## Ga₃TeSeS, two-dimensional structure, strained +3% along both in-plane axes
LDA results
strain energy per atom: 14.61 meV/atom
mean normal membrane stress (tension positive): 2.516 N/m

## ordered Mg₀.₂₅Zn₀.₇₅O in P3m1, uniaxial strain ε = +3% along [0001]
PET-OMAD-S (machine-learned potential) results
strain energy per atom: 4.652 meV/atom
uniaxial normal stress (compression negative): 4.234 GPa

## orthorhombic BaTiO₃, +1% isotropic strain within the (010) plane
GGA-PBEsol results
strain energy per atom: 2.290 meV/atom
average in-plane stress (tensile positive): 3.080 GPa

## BaFCl in P4/nmm, +2.25% biaxial strain in the (001) plane, other dimensions held
MACE-MPA-0+D3(BJ) (machine-learned potential) results
strain energy per atom: 6.539 meV/atom
average in-plane stress (tensile positive): 1.850 GPa

## Co₂Ni₃CuAl₆ in Cm, uniaxially strained by -4.5% along [001], zero transverse strain
GGA-PBE results
remark: doubtful
strain energy per atom: 25.41 meV/atom

## SnGeSi₄O₁₂ in C2, -2.4% isotropic strain within the (001) plane
GGA-PBE results
remark: doubtful: it includes the strain energy of another functional's geometry
strain energy per atom: 8.855 meV/atom

## BiNbTe₄ in Imma, -0.5% isotropic strain within the (010) plane
PET-OMAD-S (machine-learned potential) results
strain energy per atom: 0.146 meV/atom
average in-plane stress (tensile positive): -0.101 GPa

## sigma-Ta2Al in P42/mnm, +0.5% uniaxial strain along [110]
MACE-MPA-0 (machine-learned potential) results
strain energy per atom: 0.291 meV/atom
uniaxial normal stress (compression negative): 1.097 GPa

## B₄N₃P in Cm, +0.75% isotropic strain within the (001) plane
PET-OMat-S (machine-learned potential) results
strain energy per atom: 1.602 meV/atom
average in-plane stress (tensile positive): 4.507 GPa

## ferroelectric LiTaO₃, +1.2% isotropic strain within the (0001) plane
GGA-PBEsol results
strain energy per atom: 2.115 meV/atom
average in-plane stress (tensile positive): 2.654 GPa

## rutile GeO₂, (001)-plane biaxial strain: +2.4%, cell clamped out of plane
MACE-MPA-0 (machine-learned potential) results
strain energy per atom: 12.80 meV/atom
average in-plane stress (tensile positive): 8.053 GPa

## CaCu5-type NdPt₅, uniaxial strain ε = +2% along [0001]
SevenNet-l3i5 (machine-learned potential) results
strain energy per atom: 5.513 meV/atom
uniaxial normal stress (compression negative): 4.666 GPa

## LiInO₂ in I4₁/amd, uniaxial strain ε = -1% along [001]
PET-OMAD-S (machine-learned potential) results
strain energy per atom: 0.285 meV/atom
uniaxial normal stress (compression negative): -0.797 GPa

## FePtNi6 in Pmm2, +0.5% biaxial strain in the (001) plane
EAM (force field) results
strain energy per atom: 0.482 meV/atom
average in-plane stress (tensile positive): 1.354 GPa

## CdHgSSe in P3m1, -0.75% uniaxial strain along [11-20]
PET-OMat-S (machine-learned potential) results
strain energy per atom: 0.203 meV/atom
uniaxial normal stress (compression negative): -0.314 GPa

## WMoS4, sheet, +1% biaxial strain in its plane
Stillinger-Weber (force field) results
strain energy per atom: 2.500 meV/atom
mean normal membrane stress (tension positive): 1.383 N/m

## RuCo₃Si₄ in R3, uniaxially strained by +1% along [11̄00], zero transverse strain
SevenNet-0 (machine-learned potential) results
strain energy per atom: 1.020 meV/atom
uniaxial normal stress (compression negative): 2.797 GPa

## T′-phase La₂CuO₄, uniaxial strain ε = +1% along [100]
PBE+D3 results
strain energy per atom: 0.652 meV/atom
uniaxial normal stress (compression negative): 1.430 GPa

## In₅Cl₉ in R3̄c, -1.2% isotropic strain within the (0001) plane
GGA-PBEsol results
strain energy per atom: 1.161 meV/atom
average in-plane stress (tensile positive): -0.500 GPa

## GeSb2Se4, sheet, +1% biaxial strain in its plane
rev-vdW-DF2 results
strain energy per atom: 1.273 meV/atom
mean normal membrane stress (tension positive): 1.055 N/m

## Ga₆P₅As in P3m1, (0001)-plane biaxial strain: +2%, cell clamped out of plane
PET-OMAD-S (machine-learned potential) results
strain energy per atom: 9.404 meV/atom
average in-plane stress (tensile positive): 3.521 GPa

## BaSrTi₂O₆ in Fm3̄m, (001)-plane biaxial strain: +3%, cell clamped out of plane
rigid-ion Morse (force field) results
strain energy per atom: 23.18 meV/atom
average in-plane stress (tensile positive): 9.151 GPa

## ZnSnF₆ in Pm, -1.5% isotropic strain within the (100) plane
GGA-PBE results
strain energy per atom: 2.474 meV/atom
average in-plane stress (tensile positive): -1.934 GPa

## D019 Ti₃Ga, uniaxial strain ε = +1.5% along [112̄0]
PET-MAD-S 1.6+D3(BJ) (machine-learned potential) results
strain energy per atom: 1.289 meV/atom
uniaxial normal stress (compression negative): 1.816 GPa

## zinc-blende GaN in F4̄3m, uniaxially strained by +2.25% along [111], zero transverse strain
MACE-MPA-0+D3(BJ) (machine-learned potential) results
strain energy per atom: 6.427 meV/atom
uniaxial normal stress (compression negative): 7.994 GPa

## LaSb₅O₁₂ in R3̄m, -2.4% isotropic strain within the (0001) plane
CHGNet 0.3.0+D3(BJ) (machine-learned potential) results
strain energy per atom: 10.43 meV/atom
average in-plane stress (tensile positive): -4.998 GPa

## BaCaTi₂O₆ in Fm3̄m, +1.2% isotropic strain within the (001) plane
rigid-ion Morse (force field) results
strain energy per atom: 2.631 meV/atom
average in-plane stress (tensile positive): 2.836 GPa

## ordered Hf₀.₅Zr₀.₅O₂ in P4̄m2, +0.8% isotropic strain within the (001) plane
PET-MAD-S 1.6 (machine-learned potential) results
strain energy per atom: 2.595 meV/atom
average in-plane stress (tensile positive): 4.586 GPa

## Ga7P5As2 in R3m, +3% biaxial strain in the (10-10) plane
GFN1-xTB (tight binding) results
strain energy per atom: 15.61 meV/atom
average in-plane stress (tensile positive): 3.519 GPa

## SnGe₃Si₂N₈ in Pm, +1.2% isotropic strain within the (001) plane
SevenNet-l3i5 (machine-learned potential) results
strain energy per atom: 2.918 meV/atom
average in-plane stress (tensile positive): 3.042 GPa

## YNbO4 in P2/c, +2% biaxial strain in the (010) plane
SevenNet-l3i5 (machine-learned potential) results
strain energy per atom: 8.649 meV/atom
average in-plane stress (tensile positive): 5.276 GPa

## Cd2Ta2O7 in Fd-3m, +3% uniaxial strain along [110]
MACE-MPA-0 (machine-learned potential) results
strain energy per atom: 7.627 meV/atom
uniaxial normal stress (compression negative): 6.025 GPa